lithium osmate (R-3c), (11-20) slab, 7.6 Å slab; PBE (remark: doubtful: it includes the strain energy of another functional's geometry); γ$_{surf}$ 1.2 J m⁻²
CuZr2 (I4/mmm), (001) surface, 5.5 Å film; PBEsol; near-Fermi-level density of states (DOS, window half-width ≈ 0.2 eV) 2.000 states/eV per atom
Ti$_{3}$CN$_{2}$ (P-3m1), O$_{N}$ defect, 1 out of 8; PBE; lattice parameter a 3.030 Å; unit-cell edge length c 7.406 Å; mean dopant–neighbour distance over the 6 closest atoms 2.213 Å; relative variation of the volume per atom 0.394 %
Ga$_{5}$AlSb$_{4}$As$_{2}$ (C2); PBE; enthalpy of mixing ΔH$_{mix}$ from the C222 end members Ga$_{5}$AlSb$_{6}$ and Ga$_{5}$AlAs$_{6}$ 13.17 meV/atom